Compound & System & Theory & Remark & Result \\
\hline
Ge–H bond oxidation in GeH(GeH3)(OH)-H (germanium cluster model) by aqueous H2O2 & etchant conc. 1 M, 3 added explicit waters, alternate to the lowest path located, single-step oxidation mechanism & ωB97M-V/C-PCM//B3LYP-D4 & this method missed its lab check; probably too high, as this functional overestimates saddles with a long O-O bond; ωB97M-V's barriers for Ge and SiGe are far above those from measured etch rates & Δ‡G at 25 °C (greatest increase from the reactants or any preceding local minimum) 164.4 kJ mol⁻¹ \\
disilicon dinitride oxide (Si2N2O) & N knock-on, sinoite structure, axes c < b < a, PKA bonded to 3 Si, 200-atom supercell, 0 K, recoil about 3° off [-100] and 76° from the nearest bond direction, impact parameter 0.2 Å to the N atom 3.9 Å ahead, single trajectory at 18.8 eV PKA energy & r2SCAN molecular dynamics & - & excess potential energy over the defect-free crystal at t = 27.24 fs 12.90 eV; excess potential energy over the defect-free crystal at t = 39.48 fs 16.19 eV; excess potential energy over the defect-free crystal at t = 59.79 fs 14.61 eV; excess potential energy over the defect-free crystal at t = 86.94 fs 13.64 eV; excess potential energy over the defect-free crystal at t = 131.38 fs 13.53 eV; excess potential energy over the defect-free crystal at t = 194.34 fs 12.95 eV \\